Computed values

When the cubic calcium oxide (100)/tetragonal Zr$_3$GeO$_8$(001) heterojunction is calculated with r2SCAN+rVV10 with HSE06 band edges, the valence offset (film less substrate) is 0.771 eV and the conduction offset (film less substrate) is 0.368 eV.

When P63/mmc Ti(10-11) on Pm-3m CsCl(110) is calculated with r2SCAN+rVV10 with HSE06 band edges (remark: this method failed a lab check: a barrier's change between two metals on one substrate), the electron barrier is 1.21 eV and the hole barrier is 5.38 eV.

We ran r2SCAN+rVV10 on Fm-3m CsF(100) on I4/m Ba2CaWO6(110) and found that its work of separation is 1.35 J/m², its shortest distance across is 2.15 Å and its interface dipole is -1.32 eV.

When tetragonal copper aluminum disulfide (110) covered by body-centered tetragonal indium(001), lattice match 2 is calculated with r2SCAN+rVV10 with HSE06 band edges (remark: this method failed a lab check: a barrier's change between two metals on one substrate), the electron barrier is 1.68 eV and the hole barrier is 1.45 eV.

When the hexagonal nickel arsenide (10$\bar{1}$1)/cubic zinc sulfide (110) interface is calculated with r2SCAN+rVV10 (remark: this method failed a lab check: work of separation), the work of separation is 0.982 J/m².

When Im-3m Cr(110) on Fd-3m MgAl2O4(110) is calculated with r2SCAN+rVV10, the shortest distance across is 1.97 Å and the interface dipole is 1.25 eV.

We ran DFT (r2SCAN) on perovskite SrTaO$_2$N [I4/mcm] and found that its shear modulus is 133 GPa and its Young's modulus is 325 GPa.

When a strontium/beryllium telluride (110) stack is calculated with DFT (r2SCAN), the interface energy is -2.32 J/m².

We ran DFT (r2SCAN) on Bi2ReO6 [I4/mmm] and found that its density is 9.90 g/cm³, its energy above competing phases is 24 meV/atom, its cohesive energy is 4.77 eV/atom and its states at Fermi level is 0.25 per eV per atom.

We ran r2SCAN+rVV10 with HSE06 band edges on Pm-3m Sr3BiN(110) on Cmc21 Si2N2O(110) and found that its valence offset (film less substrate) is 3.32 eV and its conduction offset (film less substrate) is -2.61 eV.

When hexagonal potassium antimonide (0001) covered by fcc actinium(111) is calculated with r2SCAN+rVV10 with HSE06 band edges (remark: this method failed a lab check: a barrier's change between two metals on one substrate), the electron barrier is -0.342 eV and the hole barrier is 1.21 eV.

When the orthorhombic calcium titanate (010)/cubic barium telluride (100) heterojunction is calculated with r2SCAN+rVV10 with HSE06 band edges, the valence offset (film less substrate) is -2.80 eV and the conduction offset (film less substrate) is -0.915 eV.

When C2/m Ga2O3(100) on Fd-3m ZnGa2O4(100) is calculated with r2SCAN+rVV10, the work of separation is 1.25 J/m², the shortest distance across is 1.85 Å and the interface dipole is 0.476 eV.

When a europium/cadmium selenide (10$\bar{1}$0) stack is calculated with DFT (r2SCAN), the interface energy is -3.88 J/m².

We ran r2SCAN+rVV10 on P63/mmc Zr(0001) on P63/mmc Nb2AlC(0001), fit 2 and found that its work of separation is 4.74 J/m², its shortest distance across is 3.06 Å and its contact potential is -0.380 eV.

We ran r2SCAN+rVV10 on F-43m BeTe(110) on I23 Bi12GeO20(110) and found that its work of separation is 0.705 J/m², its shortest distance across is 1.49 Å and its interface dipole is 1.18 eV.

When MgVO$_2$ [Fd$\bar{3}$m] is calculated with DFT (r2SCAN), the energy of formation is -2.59 eV/atom.

We ran DFT (r2SCAN) on Ti$_8$Ga$_4$N [P6$_3$/mmc] and found that its net moment is 0.00 μB/atom.

When In0.5Al0.0625Ga0.4375As/Al0.3125Ga0.6875As0.4375Sb0.5625 on InP(001) is calculated with HSE06 + spin-orbit coupling, the electron barrier from the first layer into the second is 0.745 eV, the hole barrier from the first layer into the second is -0.359 eV, the computed first layer's gap is 0.742 eV and the computed second layer's gap is 1.13 eV.

When Sr$_2$PbTiO$_6$ [P2$_1$/c] is calculated with DFT (r2SCAN), the net moment is 0.00 μB/atom.

We ran r2SCAN+rVV10 on I41/amd TiO2(101) on Fm-3m Cs2SnCl6(110) and found that its work of separation is 0.341 J/m², its shortest distance across is 2.69 Å and its interface dipole is 0.271 eV.

We ran r2SCAN+rVV10 with HSE06 band edges on cubic calcium sulfide (100) covered by cubic cobalt aluminide (110), lattice match 2 (remark: this method failed a lab check: a barrier's change between two metals on one substrate) and found that its electron barrier is 0.299 eV and its hole barrier is 3.10 eV.

We ran DFT (r2SCAN) on Al$_{13}$Ta$_3$O$_{21}$ [P$\bar{3}$] and found that its strain at the best simple match to SrTiO3(111) that keeps its symmetry is 0.6 %.

We ran r2SCAN+rVV10 with HSE06 band edges on the B1 potassium iodide (100)/cubic potassium chloride (100) heterojunction and found that its valence offset (film less substrate) is 1.34 eV and its conduction offset (film less substrate) is -0.545 eV.

When an erbium monosilicide/indium phosphide (001) stack is calculated with DFT (r2SCAN), the interface energy is -0.244 J/m².

When the cubic strontium titanate (110)/monoclinic lanthanum tantalate (001) interface, lattice match 2 is calculated with r2SCAN+rVV10, the work of separation is 1.32 J/m², the shortest distance across is 2.16 Å and the interface dipole is 0.244 eV.

When the In$_{0.625}$Al$_{0.0625}$Ga$_{0.3125}$As/In$_{0.4375}$Al$_{0.4375}$Ga$_{0.125}$As heterojunction on InP(001) is calculated with HSE06 + spin-orbit coupling, the electron barrier from the first layer into the second is 0.458 eV, the hole barrier from the first layer into the second is 0.205 eV, the computed first layer's gap is 0.630 eV and the computed second layer's gap is 1.29 eV.

When GaAs0.25Sb0.75/AlAs on In0.28Al0.72As(110) is calculated with HSE06 + spin-orbit coupling, the electron barrier from the first layer into the second is 0.0663 eV, the hole barrier from the first layer into the second is 1.36 eV, the computed first layer's gap is 0.471 eV and the computed second layer's gap is 1.90 eV.

We ran r2SCAN+rVV10 on the L21 Co$_2$FeAl(111)/trigonal magnesium bromide (0001) interface (remark: this method failed a lab check: work of separation) and found that its work of separation is 0.450 J/m².

When the gallium antimonide/InAlP (In content 56.25%) heterojunction on InAs$_{0.0625}$P$_{0.9375}$(001) is calculated with HSE06 + spin-orbit coupling, the hole barrier from the first layer into the second is 1.35 eV and the computed first layer's gap is 0.658 eV.

When the cubic TiIr$_3$(100)/cubic cadmium fluoride (111) interface, lattice match 3 is calculated with r2SCAN+rVV10 (remark: this method failed a lab check: work of separation), the work of separation is 1.63 J/m².

We ran r2SCAN+rVV10 on the hexagonal niobium diselenide (0001)/orthorhombic niobium monoboride (001) interface and found that its work of separation is 1.86 J/m², its shortest distance across is 2.60 Å and its contact potential is 2.39 eV.